crystal  space group  system  method  remark  result
intermetallic CsRb  P4/mmm  -2.4% biaxial strain in the (001) plane  optB86b-vdW  doubtful: it relaxed to a cell whose proportions differ from the given one's by over 8%  density of states within about 0.2 eV of the Fermi level 0.993 states/eV per atom; mean Fermi velocity 4.521 10⁵ m/s; energy relative to the unstrained cell 1.016 meV/atom; mean in-plane stress, positive in tension -0.035 GPa
CaCdBr4  P2/m  +3% uniaxial strain along [001], other dimensions held  PBE+D3(BJ)  -  calculated band gap 2.95 eV
yttrium hydride (YH3)  Fm-3m  +2.4% biaxial strain in the (001) plane, other dimensions held  DFT (PBEsol)  -  energy relative to the unstrained cell 5.748 meV/atom; mean in-plane stress, positive in tension 4.469 GPa
PdCu3InBi  P-6m2  -  r2SCAN meta-GGA  -  volume 17.1 Å³ per atom